Calculated properties

Task: estimate the PET-OMat-S (machine-learned potential) result for Cs₄ZnHgCl₈ (Pm).
Answer: polycrystalline shear wave velocity 0.935 km s⁻¹ and Debye temperature derived from elastic moduli 91.91 K

Q: What does PBEsol give for Sc₂InAl₂N₅ (C2/m)?
A: The polycrystalline shear wave velocity is 5.160 km s⁻¹ and the Debye temperature derived from elastic moduli is 779.7 K.

Q: What does rigid-ion Morse (force field) give for Li₂Al₂Si₃GeO₁₂ (P1)?
A: The polycrystalline shear wave velocity is 4.284 km s⁻¹ and the Debye temperature derived from elastic moduli is 661.0 K.

Q: What does PET-MAD-S 1.6 (machine-learned potential) give for Sc3AlInN5 (P2/m)?
A: The polycrystalline shear wave velocity is 5.216 km s⁻¹ and the Debye temperature derived from elastic moduli is 773.8 K.

Q: What does MACE-MPA-0 (machine-learned potential) give for MgCdZn2Si2O8 (C2/m)?
A: The polycrystalline shear wave velocity is 3.575 km s⁻¹ and the Debye temperature derived from elastic moduli is 543.5 K.

Q: What does PBEsol give for Y₄InCu₃ (Im3̄m)?
A: The polycrystalline shear wave velocity is 2.455 km s⁻¹ and the Debye temperature derived from elastic moduli is 291.4 K.

Task: estimate the SevenNet-l3i5+D3(BJ) (machine-learned potential) result for Ca₂HfSnO₆ (P2₁/c).
Answer: polycrystalline shear wave velocity 3.694 km s⁻¹ and Debye temperature derived from elastic moduli 525.6 K

Q: What does vdW-DF-cx give for Li₂BiSbO₆ (R3)?
A: The polycrystalline shear wave velocity is 2.392 km s⁻¹ and the Debye temperature derived from elastic moduli is 344.8 K.

Q: What does MACE-MPA-0 (machine-learned potential) give for ReWMo₂P₄As₄ (P1)?
A: The polycrystalline shear wave velocity is 3.132 km s⁻¹ and the Debye temperature derived from elastic moduli is 414.6 K.

Q: What does MACE-MPA-0 (machine-learned potential) give for Cs₄Si₂As₃P (Cm)?
A: The polycrystalline shear wave velocity is 1.449 km s⁻¹ and the Debye temperature derived from elastic moduli is 148.0 K.

Task: estimate the PBE result for Al₂PAs (R3m).
Answer: polycrystalline shear wave velocity 3.798 km s⁻¹ and Debye temperature derived from elastic moduli 447.0 K

Task: estimate the PBE result for Ga₂Al₂AsP₃ (Fmm2).
Answer: polycrystalline shear wave velocity 3.658 km s⁻¹ and Debye temperature derived from elastic moduli 434.4 K